First-principles data

Crystal, Symmetry, Functional, Average distance from Ba to its 2 nearest neighbors [angstrom]
BaSrCa2Cu2N2, Amm2, r²SCAN, 2.718